crystal; space group; system; method; remark; formation enthalpy [eV atom⁻¹]; measured
In2Sc3N5; R-3m, no. 166; -; PBEsol; -; -1.2; -
Hf2CN; P4/mmm, no. 123; -; SevenNet-l3i5 (machine-learned potential); -; -1.5; -
Ta2Sn; P6_3/mmc, no. 194; -; SCAN; -; 0.2; -
MnFeAgGe; F-43m, no. 216; -; PET-OMat-S (machine-learned potential); -; 0.3; -
Ag2As2SnS6; P-3; -; rev-vdW-DF2; doubtful: it relaxed to a cell whose proportions differ from the given one's by over 8%; -0.3; -
NaBiSe2; R-3m, no. 166; -; MACE-MPA-0 (machine-learned potential); -; -0.8; -
CdMgTe2; R3m, no. 160; -; RPBE; doubtful: it includes the strain energy of another functional's geometry; -0.7; -
PbCaZr2O6; Cmmm, no. 65; -; PBEsol; -; -3.0; -
Ge4Si5C5; Cm, no. 8; -; TPSS; doubtful: it includes the strain energy of another functional's geometry; 0.4; -
Ag3Ga4; I4/mmm, no. 139; -; PET-OMAD-S (machine-learned potential); -; 0.0; -
rhombohedral perovskite lanthanum aluminate; -; -; PBE; -; -3.3; formation enthalpy -3588 kJ/mol for La2Al2O6 (298 K)
SnGeSi2O8; Pm; -; r²SCAN; doubtful: it includes the strain energy of another functional's geometry; -2.3; -
Sn3S2Se4; C2/m, no. 12; 44% unlike-species pairs, C2/m ordering; PBE+D3(BJ); -; -0.4; -
SrZn2Si2; Imm2, no. 44; -; PBEsol; -; -0.3; -
Hg2PI; R3m; -; r²SCAN; doubtful: it includes the strain energy of another functional's geometry; -0.1; -
tetragonal perovskite barium titanate; -; -; RPBE; -; -2.9; formation enthalpy -1659.8 kJ/mol, or -3.4405 eV/atom (298 K)
titanium aluminide (TiAl); P-6m2, no. 187; -; SevenNet-l3i5 (machine-learned potential); -; -0.3; TiAl (δ): formation enthalpy -73.9 kJ/mol
GeSi3C4; Pmm2, no. 25; -; PET-OMat-S (machine-learned potential); doubtful: it includes the strain energy of another functional's geometry; 0.6; -
ZnFeCr4S8; F-43m, no. 216; -; MACE-MPA-0 (machine-learned potential); not the ground state; -0.6; -
InGaAs2; Cm; -; PBEsol; -; -0.2; -
WSTe; P-3m1, no. 164; 15% unlike-species pairs, P-3m1 ordering; optB88-vdW; doubtful: it includes the strain energy of another functional's geometry; -0.4; -
VFePd3Ni3; P-4m2, no. 115; -; SevenNet-l3i5 (machine-learned potential); -; -0.1; -
ZrNbN2; P-3m1, no. 164; -; optB86b-vdW; doubtful: it includes the strain energy of another functional's geometry; -1.6; -
TaNb3C4; P-6m2, no. 187; -; PBE; -; -0.5; -
In2Ga2AsSb3; R3m, no. 160; -; MACE-MPA-0+D3(BJ) (machine-learned potential); -; -0.1; -
W3MoS2Se6; Pm; -; PBE+D3(BJ); -; -0.7; -
TiCO4; Cmmm, no. 65; -; SevenNet-0 (machine-learned potential); -; -1.0; -
TiHf; Pmm2; -; PBEsol; -; 0.0; -
Cs2SnGeCl6; Pm, no. 6; -; LDA; -; -1.5; -
Ti3MoSi8; P2/m, no. 10; -; PBE; -; -0.4; -
DyCo12Ga; Fm-3c, no. 226; -; PBE; -; -0.1; -
GeBeSeTe; P-6m2, no. 187; -; MACE-MPA-0 (machine-learned potential); doubtful: it includes the strain energy of another functional's geometry; -0.2; -